- orthorhombic GaRh$_{5}$Ti$_{2}$ (Pbam): r2SCAN, with the LDA for the positron bulk positron lifetime 104 ps
- Cu2Hg2SF6 (Fd-3m): r2SCAN, with the LDA for the positron bulk positron lifetime 158.8 ps
- tetragonal CoFe$_{4}$ (I4/mmm): r2SCAN, with the LDA for the positron bulk positron lifetime 99.4 ps
- Zr3WN6 (Cmc21): r2SCAN, with the LDA for the positron bulk positron lifetime 148 ps
- orthorhombic Co$_{2}$LaO$_{8}$Sr$_{3}$ (Amm2): two-component LDA bulk positron lifetime 146 ps
- MnAl2O4 spinel (Fd-3m): r2SCAN, with the LDA for the positron bulk positron lifetime 147 ps
- orthorhombic TaVW (Imma): r2SCAN, with the LDA for the positron bulk positron lifetime 113 ps
- tetragonal BaHfN$_{2}$ (P4/nmm): r2SCAN, with the LDA for the positron (remark: may be too short) bulk positron lifetime 163 ps